1. Co [Fm-3m], W substituting for Co, 1 in 27: MS0 (remark: doubtful: it includes the strain energy of another functional's geometry) substitution energy 0.4 eV
2. ikunolite (Bi4S3) [R-3m], neutral S vacancy (6-fold site), 28-atom cell: DFT (LDA) density of states within about 0.4 eV of the Fermi level 0.273 states/eV per atom
3. Fe2ZrO5 [Cmcm], neutral O interstitial, 48-atom cell: DFT-r2SCAN largest shift of a host atom 0.733 Å
4. AgIrMoW(010) surface [Pmm2], 11.2-Å-thick slab: DFT-r2SCAN density of states within about 0.2 eV of the Fermi level 0.825 states/eV per atom
5. YGeS(100) surface [P4/nmm], 11.2-Å-thick slab: r2SCAN+D3(BJ) work function 4.3 eV
6. Sn5RhLa [P4/mmm], neutral Rh-on-La antisite, supercell of 28 atoms: optB88-vdW density of states within about 0.4 eV of the Fermi level 0.457 states/eV per atom
7. Ni6SrP2 [P4/mmm]: DFT-PBEsol density of states within about 0.4 eV of the Fermi level 1.144 states/eV per atom, spin polarisation near the Fermi level -4.57 %, largest spin moment on one atom 0.122 μB
8. Zn4ScLa [F-43m], neutral Sc-on-La antisite, supercell of 24 atoms: DFT (LDA) density of states within about 0.4 eV of the Fermi level 0.821 states/eV per atom